DFT results

crystal & theory & remark & log10 of the doping limit in cm⁻³ \\
\hline
4H-SiC, doped with 10^20.15 cm⁻³ Al, grown at 2100 °C with anion share 1 & HSE06 defect energies in mass action & in holes, at the solubility limit & 19.20 \\
GaSe, doped with 10^17.6 cm⁻³ Zn, grown at 350 °C with anion share 0.75 & VASP (PBEsol with hybrid band edges) & in holes, at the solubility limit & 14.76 \\